First-principles data

gaseous FeCpH, name: (cyclopentadienyl)hydridoiron by B2GP-PLYP-D3(BJ)//ωB97X-D3(BJ) (remark: not checked against measurements) => vertical ionization potential 8.18 eV, adiabatic ionization energy (rearranged cation) 7.56 eV, vertical electron affinity EA_v 0.87 eV, electron affinity E(optimized neutral) − E(optimized anion) 0.89 eV, vertical detachment energy of the anion 0.87 eV
gaseous TaH5, name: tantalum pentahydride by ωB97M-V//ωB97X-D3(BJ) (remark: not checked against measurements) => vertical ionization potential 11.06 eV, adiabatic ionization energy (rearranged cation) 8.52 eV, vertical electron affinity EA_v 1.14 eV, electron affinity E(optimized neutral) − E(optimized anion) 1.40 eV, vertical detachment energy of the anion 1.68 eV